Simulation summary

KTiO2 [R-3m] by r2SCAN+rVV10 => plasmonic quality −ε1/ε2 at 633 nm 0.00, reflectance at 633 nm 5 %, contrast of the reflectance between polarisations at 633 nm 10 points
graphite (carbon) [P6₃/mmc] by r2SCAN+rVV10 => plasmonic quality −ε1/ε2 at 633 nm 0.00, reflectance at 633 nm 25 %